hybrid DFT (HSE06) run on K6GaBAs4 [C2] finished: average distance from the K site to its first coordination shell = 3.617 angstrom
DFT (r2SCAN) run on K5BiO5 [C2/m] finished: average distance from the K site to its first coordination shell = 2.682 angstrom